* Ba3ThTe7 [Imm2]: r2SCAN+rVV10 average Bader volume per Ba atom 28.9 Å^3, average Bader volume per Th atom 23.1 Å^3, average Bader volume per Te atom 44.4 Å^3
* Co2SeS [P2]: r2SCAN+rVV10 bulk modulus 26 GPa